Computed values

3R-MoS₂ was studied in GFN1-xTB (tight binding) (remark: doubtful: it relaxed to a cell whose proportions differ from the given one's by over 8%), where its wavenumber of the lowest-lying optical phonon at the Brillouin zone centre (negative if imaginary) equals 239.9 cm-1.
ordered GaP₀.₈As₀.₂ (space group R3m) was studied in PET-OMat-S (machine-learned potential), where its wavenumber of the lowest-lying optical phonon at the Brillouin zone centre (negative if imaginary) equals 50.93 cm-1, its lattice thermal conductivity (κxx + κyy + κzz)/3 at 300 K equals 35.59 W/m·K, its κL perpendicular to c at 300 K equals 40.55 W/m·K, its lattice thermal conductivity κL along c at 300 K equals 25.68 W/m·K and its orientation-averaged phonon thermal conductivity at 300 K for isotopically pure material equals 36.92 W/m·K.
Al₃CuNiRh (space group P4mm) was studied in MACE-MPA-0 (machine-learned potential), where its wavenumber of the lowest-lying optical phonon at the Brillouin zone centre (negative if imaginary) equals 105.6 cm-1.
Within PBEsol, Cu₄GeHg₂S₈Si (space group Pm) is found to have a wavenumber of the lowest-lying optical phonon at the Brillouin zone centre (negative if imaginary) of 32.94 cm-1.
GaLa₃Zn₂ (space group P4/mmm) ((100) plane strained biaxially by +1.5%) was studied in PBEsol, where its wavenumber of the lowest-lying optical phonon at the Brillouin zone centre (negative if imaginary) equals 58.27 cm-1.
Within EAM (force field), AgPd₂W (space group P4/mmm) (under biaxial strain of +1.5% in the (001) plane, other dimensions fixed) is found to have a wavenumber of the lowest-lying optical phonon at the Brillouin zone centre (negative if imaginary) of 64.56 cm-1.
Within N12, rock-salt PbSe (ε = -3.6% along [111], all other strain components zero) is found to have a wavenumber of the lowest-lying optical phonon at the Brillouin zone centre (negative if imaginary) of 35.86 cm-1.
Experiment gives GeMgO3 (phase not stated) a refractive index of 1.759 (at 589 nm, greatest principal value). Within r2SCAN, post-perovskite GeMgO₃ is found to have a wavenumber of the lowest-lying optical phonon at the Brillouin zone centre (negative if imaginary) of 128.0 cm-1, an ε∞ (isotropic average) of 3.648 and a directionally averaged long-wavelength refractive index of 1.910.